Computed values

compound	space group	system	method	calculated minimum direct energy gap [eV]
Ca2Ti2SnO8	C2/m, monoclinic	uniaxial strain ε = -1.5% along [001]	DD-RSH-CAM	6.669
Cs2Cu2ZrTe4	C222, orthorhombic	ε_biax = -2.25% in the (001) plane	MS1	1.810
Na2SnBrI3	I4mm, tetragonal	P = 1.5 GPa	r2SCANh	1.326
MgIn2HfO6	R-3, rhombohedral	keeping the MgLa2HfO6 lattice	r2SCAN0	4.503